r²SCAN gives an O atom (bonded to 1 In and 2 Ga; 3.06 Å from the defect) at an O vacancy (charge +2; the missing O was bonded to 3 In and 1 Zn; nearest metals In at 2.1 Å, Zn at 2.2 Å, In at 2.4 Å, In at 2.9 Å and Ga at 3.0 Å) in amorphous InGaZnO4 (a-InGaZnO4) (remark: such values missed their lab check; a learned potential made the glass) a ¹⁷O quadrupolar coupling constant C_Q of 5.59 MHz and an asymmetry parameter of the nuclear quadrupole interaction of 0.13.